Calculated properties

At the LDA on r2SCAN+rVV10 geometries level, a polar o-phase (Pca21) ZrO2 (001) film with 6 layers of metal ions and vacuum on both sides (bulk P ∥ c, 1×2 cell, 2 × [OH⁻(ads) on the +P face, H⁺(ads) on the −P face] + 2 Ga_Zr + 1 V_O per 53 Å² cell, central layers doped) (remark: not checked against measurements; the doped film is only metastable; includes a rearrangement of a face) shows an E_sol per Ga (β-Ga2O3 → monoclinic ZrO2) of 0.831 eV per Ga.